First-principles data

gaseous RhH2F, name: fluorodihydridorhodium by ωB97M-V//ωB97X-D3(BJ) (remark: not checked against measurements; a species has a lower, rearranged form; a ground state's spin is unsure) → adiabatic IE with rearrangement upon ionization 9.30 eV